DFT results

Q: What does PBEsol give for hexagonal Ga3Cu3Pd (P63/m)?
A: The density of states within about 0.4 eV of the Fermi energy is 0.275 states/eV per atom.

Q: What does LDA give for tetragonal Y4Mg5Ca (P4/mmm)?
A: The density of states within about 0.4 eV of the Fermi energy is 0.983 states/eV per atom.

Task: estimate the PBEsol result for a neutral Ca vacancy in tetragonal AlGa4Au3Ca2 (P-4m2) (simulation box of 30 atoms).
Answer: density of states within about 0.4 eV of the Fermi energy 0.433 states/eV per atom

Task: estimate the HISS result for O substituting for N (next to 1 Ti and 5 Zr) in Zr3TiN4 (P-1) (1 in 16).
Answer: density of states within about 0.4 eV of the Fermi energy 0.298 states/eV per atom

Task: estimate the optB88-vdW result for monoclinic W4NbS8Se2 (Cm).
Answer: density of states within about 0.4 eV of the Fermi energy 0.267 states/eV per atom

Q: What does HSE06 give for Sc3Pd4Ag (R-3m)?
A: The density of states within about 0.4 eV of the Fermi energy is 0.470 states/eV per atom.

Task: estimate the rVV10 result for As substituting for Se (site 7 of 8) in TaMo3Se8 (Pm) (12.5% As) (remark: doubtful: the average over energy may be far from the value at the Fermi level itself, and can even change the other way).
Answer: density of states within about 0.4 eV of the Fermi energy 0.470 states/eV per atom

Q: What does N12 give for an O atom occupying a N lattice site in trigonal Ti6N (P-31m) (1-in-4 replacement)?
A: The density of states within about 0.4 eV of the Fermi energy is 1.058 states/eV per atom.

Q: What does r²SCAN+D3(BJ) give for neutral H in an interstitial position in tetragonal GaIr2Ca2Si (P4mm) (simulation box of 24 atoms)?
A: The density of states within about 0.4 eV of the Fermi energy is 0.324 states/eV per atom.

Task: estimate the HSE06 result for La2FeZnC (P4/mmm).
Answer: density of states within about 0.4 eV of the Fermi energy 0.437 states/eV per atom

Task: estimate the LDA result for Mg2Pt9Sn (P4/mmm).
Answer: density of states within about 0.4 eV of the Fermi energy 0.690 states/eV per atom

Q: What does TASK give for Lu substituting for Nd in NdGa6 (P4/nbm) (1 in 4)?
A: The density of states within about 0.4 eV of the Fermi energy is 0.472 states/eV per atom, the spin polarisation near the Fermi level is 57.59 %, the cell spin magnetic moment is 10.48 μB and the largest on-site spin moment is 3.250 μB.

Task: estimate the r²SCAN+SOC result for a Ti atom occupying a Zr lattice site (8-fold site) in hexagonal AlCuNiZr (P-6m2) (1-in-8 replacement).
Answer: density of states within about 0.4 eV of the Fermi energy 0.530 states/eV per atom

Q: What does vdW-DF2 give for Mo substituting for Mn in TiW2Mn (P4/nmm) (12.5% Mo)?
A: The density of states within about 0.4 eV of the Fermi energy is 0.688 states/eV per atom.

Q: What does PBEsol give for a Re atom occupying a Pd lattice site in cubic InPd3 (Pm-3m) (1-in-24 replacement)?
A: The density of states within about 0.4 eV of the Fermi energy is 0.696 states/eV per atom.

Q: What does r²SCAN+rVV10 give for a neutral Ti-on-Al antisite (next to 10 Al and 2 Ti) in cubic Al7Ti (Fm-3m) (simulation box of 32 atoms)?
A: The density of states within about 0.4 eV of the Fermi energy is 0.537 states/eV per atom.